Calculated properties

crystal, system, theory, IAO net charge q(As) [e], mean intrinsic atomic orbital charge per catecholate ligand [e], average OH ligand charge (IAO) [e], charge of the most positive hydrogen atom in the intrinsic atomic orbital basis [e]
[As(C₆H₄O₂)₂(OH)₂]- (solvent: water), "octahedral, singlet, ligand bound by 4 phenolic O; ligand, in any protonation state: catecholate", ωB97M-V/SMD//B3LYP-D4 with no outer waters, 2.06, -1.07, -0.46, 0.406